{"formula": "gaseous WOCl4(py)⁻", "case": "doublet, anion of: tetrachlorooxo(pyridine)tungsten", "xc": "ωB97X-D3(BJ)", "Hirshfeld partial charge on tungsten [e]": 0.47, "Hirshfeld partial charge on oxygen [e]": -0.32, "net charge on each Cl atom from Hirshfeld population analysis [e]": -0.29, "Hirshfeld partial charge on the C5H5N ligand [e]": 0.01, "unpaired spin population on tungsten from Hirshfeld analysis": 0.82, "unpaired spin population on oxygen from Hirshfeld analysis": -0.04}